Computed values

hybrid DFT (HSE06) gives rhombohedral Sr2OsRhO6 (#148) a calculated bandgap energy of 1.4 eV.
DFT (PBEsol) predicts that a neutral O interstitial in rhombohedral Rb3BiF6 (#146) (calculated in a cell of 30 atoms) has a total spin moment per cell of 2 μB and a largest single-site spin moment (m_max) of 1.078 μB.
DFT (PBEsol) gives tetragonal K2Sc2Bi2Se (#139) a density of electronic states g(E) within roughly 0.4 eV on either side of the Fermi level of 0.330 states/eV per atom.
DFT (PBEsol) gives hexagonal Y2NiGe3 (#191) a density of electronic states g(E) within roughly 0.4 eV on either side of the Fermi level of 0.393 states/eV per atom.
DFT (PBEsol) gives Ga substituting for Al (site 1 of 2) in orthorhombic In4Al2P5As (#25) (on 1 of 4 sublattice sites) a substitution energy E_sub of 0.4 eV.
DFT (PBEsol) gives the (0 1 0) surface of orthorhombic Sc2HfNiCu2Al3 (#38) (d_slab = 6.0 Å) a density of electronic states g(E) within roughly 0.2 eV on either side of the Fermi level of 1.016 states/eV per atom.
SCAN+rVV10 gives a neutral Sb-on-Hf antisite (15-fold site) in monoclinic Hf10PtSb5 (#5) (calculated in a cell of 32 atoms) a density of electronic states g(E) within roughly 0.4 eV on either side of the Fermi level of 0.610 states/eV per atom.
optB86b-vdW predicts that W2Ag2CuAl3 (P4mm) has a density of electronic states g(E) within roughly 0.4 eV on either side of the Fermi level of 0.602 states/eV per atom.
r²SCAN+rVV10 predicts that Te substituting for P in monoclinic FePSe (#14) (on 1 of 12 sublattice sites) (remark: doubtful: it includes the strain energy of another functional's geometry) has a substitution energy E_sub of 1.2 eV.
r²SCAN+D3(BJ)-ATM gives a neutral Zn vacancy (site 1 of 2) in tetragonal HgZn4Te5 (#119) (calculated in a cell of 30 atoms) (remark: doubtful: the moment doesn't fit the electron count, so bands are partly filled on this k-mesh) a total spin moment per cell of 1.182 μB and a largest single-site spin moment (m_max) of 0.110 μB.
DFT (r2SCAN) gives a neutral Hg vacancy (site 2 of 2) in orthorhombic CdHg2Zn3Se6 (#25) (calculated in a cell of 24 atoms) an average outward movement of the atoms coordinating the defect site of -0.181 angstrom and a largest host-atom relaxation distance of 0.195 angstrom.
DFT (PBEsol) predicts that Fe substituting for Al in ScAlN2 (Pmc21) (1 in 8) has a total spin moment per cell of 5 μB and a largest single-site spin moment (m_max) of 3.422 μB.
optB86b-vdW gives S substituting for Se in Ni3In2Se2 shandite (on 1 of 8 sublattice sites) a density of electronic states g(E) within roughly 0.4 eV on either side of the Fermi level of 0.513 states/eV per atom.
hybrid DFT (HSE06) gives the (11-20) surface of trigonal Rb2YScS4 (#164) (d_slab = 3.9 Å) an E_surf of 0.4 J/m^2.
TM gives the (100) surface of alpha-cristobalite GeO2 (P41212) (5.0 Å film) (remark: doubtful: it includes the strain energy of another functional's geometry) an E_surf of 0.5 J/m^2.
MS1 gives a neutral Al vacancy in tetragonal aluminum selenide (#109) (30-atom simulation cell, Al-rich chemical potentials) (remark: doubtful: it includes the strain energy of another functional's geometry) an energy of formation of 3.6 eV.